[SCAN] Nb2SnSiAs2 (space group P-4m2), (1,1) superlattice (remark: doubtful: it includes the strain energy of another functional's geometry): formation enthalpy = -0.35 eV per atom
[r2SCAN] LaCuInGa2 (space group Imm2): formation enthalpy = -0.56 eV per atom
[PBEsol] chalcopyrite ZnGeAs2: formation enthalpy = -0.13 eV per atom [experimental value: formation enthalpy = -73.2 kJ/mol]
[PBEsol] WO2 (space group Pnma): formation enthalpy = -1.79 eV per atom [experimental value: WO2 (P21/c): formation enthalpy = -560.3 kJ/mol, or -1.936 eV/atom (298 K)]
[PBEsol] VCoSi2 (space group P4/nmm): formation enthalpy = -0.52 eV per atom
[RPA@r²SCAN] Fe4Ti2SiGe (space group P4/mmm), 1 + 1 superlattice: formation enthalpy = -0.49 eV per atom
[PET-OMat-S (machine-learned potential)] BaCaMg4Sb4 (space group Cmmm), (1,1) superlattice: formation enthalpy = -0.62 eV per atom
[SOGGA11] Sc4Co3Ga (space group P4/mmm): formation enthalpy = -0.44 eV per atom
[N12] Y5C (space group R-3m) (remark: doubtful: it includes the strain energy of another functional's geometry): formation enthalpy = -0.06 eV per atom
[PET-OMat-S (machine-learned potential)] ZrPt2Ga (space group P63/mmc): formation enthalpy = -0.99 eV per atom
[r2SCAN] BeMgCdSSe2 (space group Pmn21), (2,2) superlattice: formation enthalpy = -1.03 eV per atom
[r2SCAN] CaPbP2 (space group I-42d): formation enthalpy = -0.38 eV per atom
[PET-OMat-S (machine-learned potential)] Au2Al (space group Pnma): formation enthalpy = -0.34 eV per atom [experimental value: Au2Al (γ): formation enthalpy = -104.7 kJ/mol]
[PET-OMat-S (machine-learned potential)] GeSiC (space group I-4m2): formation enthalpy = 0.33 eV per atom
[r²SCAN+D3(BJ)-ATM] Ta2W (space group P4/mmm): formation enthalpy = -0.07 eV per atom
[N12] SrAuSnPb (space group Amm2), 1 + 1 superlattice (remark: doubtful: it relaxed to a cell whose proportions differ from the given one's by over 8%): formation enthalpy = -0.35 eV per atom
[HSE06] KInAs (space group C2/m): formation enthalpy = -0.51 eV per atom
[PBEsol] SmInTeSe (space group R3m), (1,1) superlattice: formation enthalpy = -1.03 eV per atom
[MACE-MPA-0 (machine-learned potential)] Cu10AlIn (space group P-62m), (2,2) superlattice: formation enthalpy = -0.05 eV per atom
[MACE-MPA-0 (machine-learned potential)] WPtAl (space group P4/nmm): formation enthalpy = -0.32 eV per atom
[PET-OMat-S (machine-learned potential)] Ta4CoNi (space group Cmme), (1,1) superlattice: formation enthalpy = -0.24 eV per atom
[PET-OMAD-S+D3(BJ) (machine-learned potential)] CsKAu2Cl8 (space group P-1), 2 + 2 superlattice: formation enthalpy = -1.04 eV per atom
[vdW-DF2] Ti2W4MnCo (space group P21/m), (2,2) superlattice (remark: doubtful: it includes the strain energy of another functional's geometry): formation enthalpy = -0.03 eV per atom
[BLYP] Ti2CdAu (space group P21/m), 2 + 2 superlattice (remark: doubtful: it includes the strain energy of another functional's geometry): formation enthalpy = -0.18 eV per atom